potassium barium antimonide KBaSb (space group P6$_{3}$/mmc, hexagonal), (11-20) slab, film 11.9 angstroms in thickness by LDA => ionization potential (IP) 2.84 eV
ordered RuGe$_{0.25}$Si$_{0.75}$ (space group P4/mmm, tetragonal), As$_\text{Ge}$ defect, 1/4 substitution by r2SCAN => electronic DOS in a window of about ±0.4 eV centered on the Fermi energy 0.190 states/eV per atom